Relaxed structures from a DFT study of Mn on Zn's site in MgZn7Se8 (F-43m)

They can include metastable forms and reference structures, such as a clean host or a free molecule. Learned potentials proposed many of the starting structures, and made any amorphous part.

A periodic cell (Mg4MnSe32Zn27, charge -1, net moment 4 μB), relaxed in DD-RSH-CAM:
64
Lattice="0 11.4043 0 -11.4043 0 0 0 0 11.4043" pbc="T T T"
Se -4.275 1.415 1.412
Se -9.952 1.451 1.446
Se -7.149 4.255 1.445
Se -1.42 4.27 1.415
Se -9.989 7.129 1.411
Se -4.25 7.153 1.446
Se -7.133 9.984 1.415
Se -1.448 9.956 1.443
Zn -2.848 0 2.843
Zn -5.701 2.838 2.827
Zn -0.003 2.849 2.849
Zn -8.567 5.703 2.826
Zn -2.836 5.698 2.833
Zn -5.705 8.566 2.833
Zn 0.001 8.556 2.843
Zn -8.554 11.401 2.849
Se -7.151 1.452 4.246
Se -4.232 4.231 4.228
Se -9.952 4.252 4.245
Se -7.174 7.172 4.227
Se -1.449 7.153 4.246
Se -4.25 9.953 4.246
Se -1.417 1.416 4.27
Se -9.988 9.988 4.27
Mg -5.701 0.001 5.696
Zn -8.573 2.83 5.701
Zn -2.832 2.838 5.697
Mg -11.403 5.702 5.697
Mn -5.711 5.694 5.702
Zn -8.567 8.573 5.697
Zn -2.837 8.566 5.701
Zn -0.004 11.4 5.702
Se -9.988 1.415 7.127
Se -4.25 1.452 7.147
Se -1.449 4.254 7.145
Se -9.952 7.154 7.147
Se -7.149 9.955 7.145
Se -1.42 9.983 7.128
Se -7.18 4.224 7.175
Se -4.233 7.17 7.167
Zn -8.549 -0.001 8.545
Zn 0 2.854 8.545
Zn -5.707 2.83 8.568
Zn -8.573 5.698 8.569
Zn -2.833 5.702 8.561
Zn -5.701 8.571 8.56
Zn -0.004 8.55 8.551
Zn -2.853 11.4 8.551
Se -1.45 1.451 9.948
Se -4.251 4.251 9.947
Se -7.151 7.153 9.947
Se -9.953 9.953 9.948
Se -7.132 1.415 9.984
Se -9.988 4.272 9.984
Se -1.418 7.129 9.983
Se -4.275 9.986 9.983
Mg -11.402 0.001 11.398
Zn -2.853 2.848 11.402
Zn -8.549 2.855 11.4
Mg -5.701 5.702 11.398
Zn -0.004 5.696 11.402
Zn -8.555 8.551 11.402
Zn -2.848 8.556 11.399
Zn -5.707 11.4 11.403
